Calculations on Ba4Zn2As2BiSb (space group Pm) with HSE06 yield a mixing energy relative to Ba2ZnAsSb and Ba2ZnAsBi in the P21/m structure of 0.782 meV/atom.